Simulation summary

When ordered KTe₀.₇₅Se₀.₂₅ (Pm, no. 6) is calculated with Hartree-Fock, the strong-absorption onset (α = 10 μm⁻¹) is 7.869 eV, the reflectance at 589 nm is 8.296 %, the refractive index at a wavelength of 589 nm is 1.809, the optical extinction coefficient at a wavelength of 589 nm is 0.000, the refractive index at a wavelength of 193 nm is 2.130 and the optical extinction coefficient at a wavelength of 193 nm is 0.000.
As measured, LiLuF4 (I41/a) has a refractive index of 1.494 (scheelite, at 632.8 nm, along c, 300 K). We ran r2SCAN on LiLuF₄ (I4₁/a, no. 88) and found that its strong-absorption onset (α = 10 μm⁻¹) is 8.904 eV, its reflectance at 589 nm is 4.262 %, its refractive index at a wavelength of 589 nm is 1.520, its optical extinction coefficient at a wavelength of 589 nm is 0.000, its refractive index at a wavelength of 193 nm is 1.639 and its optical extinction coefficient at a wavelength of 193 nm is 0.000.
When InS (Pnnm, no. 58) (strained +1.12% in shear between [010] and [100]) is calculated with HSE06, the strong-absorption onset (α = 10 μm⁻¹) is 2.631 eV, the reflectance at 589 nm is 26.24 %, the refractive index at a wavelength of 589 nm is 3.100, the optical extinction coefficient at a wavelength of 589 nm is 0.000, the refractive index at a wavelength of 193 nm is 1.868 and the optical extinction coefficient at a wavelength of 193 nm is 2.033.
When Hf4O4TeS3 (I4mm) is calculated with r2SCAN, the strong-absorption onset (α = 10 μm⁻¹) is 2.842 eV, the reflectance at 589 nm is 25.22 %, the refractive index at a wavelength of 589 nm is 3.016, the optical extinction coefficient at a wavelength of 589 nm is 0.062, the refractive index at a wavelength of 193 nm is 2.447 and the optical extinction coefficient at a wavelength of 193 nm is 1.786.
We ran HSE06 on ordered Si₀.₅Ge₀.₅ (P-4m2, no. 115) (under biaxial strain of +0.5% in the (100) plane) and found that its strong-absorption onset (α = 10 μm⁻¹) is 2.735 eV, its reflectance at 589 nm is 34.34 %, its refractive index at a wavelength of 589 nm is 3.831, its optical extinction coefficient at a wavelength of 589 nm is 0.028, its refractive index at a wavelength of 193 nm is 1.114 and its optical extinction coefficient at a wavelength of 193 nm is 2.966.
When Te₂O₃F₂ (P-1, no. 2) (uniaxially strained by +3.6% along [100], zero transverse strain) is calculated with r2SCAN+D3(BJ), the strong-absorption onset (α = 10 μm⁻¹) is 4.189 eV, the reflectance at 589 nm is 12.84 %, the refractive index at a wavelength of 589 nm is 2.116, the optical extinction coefficient at a wavelength of 589 nm is 0.000, the refractive index at a wavelength of 193 nm is 2.060 and the optical extinction coefficient at a wavelength of 193 nm is 0.987.
We ran HSE06 on Bi2TeO6 (Aea2) and found that its strong-absorption onset (α = 10 μm⁻¹) is 4.018 eV, its reflectance at 589 nm is 15.42 %, its refractive index at a wavelength of 589 nm is 2.293, its optical extinction coefficient at a wavelength of 589 nm is 0.000, its refractive index at a wavelength of 193 nm is 2.745 and its optical extinction coefficient at a wavelength of 193 nm is 1.220.
When Sr₂FeAsO₆ (I4/m, no. 87) (spin-polarized, FM) is calculated with PBEsol, the strong-absorption onset (α = 10 μm⁻¹) is 1.680 eV, the reflectance at 589 nm is 24.57 %, the refractive index at a wavelength of 589 nm is 2.599, the optical extinction coefficient at a wavelength of 589 nm is 0.911 and the refractive index at a wavelength of 193 nm is 2.195.